DFT results

Crystal, Case, Functional, Remark, Result
gas-phase DEA reaction CH2FO + e⁻ → HCOF⁻ + H, parent molecule: fluoromethoxy radical, PBE0-D3(BJ)//ωB97X-D3(BJ), not checked against measurements, thermodynamic energy threshold E_thr at 0 K 1.07 eV
amorphous In-Ga oxide (In:Ga = 1:1), "Ga atom (neighbours O at 1.81, 1.82 and 1.86 Å; H at 1.58 Å; nearest metal Ga at 2.88 Å; 1.58 Å from the defect) at an O vacancy holding one H (charge -1; as H on metal; the missing O was bonded to 3 In and 1 Ga; nearest metals In at 2.0 Å, Ga at 2.1 Å, In at 2.2 Å, In at 2.4 Å and Ga at 3.2 Å)", r2SCAN ΔSCF, "not checked against measurements; a learned potential made the glass; it may ionize in a larger cell; metals trap two of the electrons, and in HSE06 such forms are almost never as stable as charge +1; without the cell's charged background, about 0.2 eV higher per unit of positive charge", "Ga 2p chemical shift in binding energy, referenced to the average of all Ga sites in the defect-free film -0.20 eV"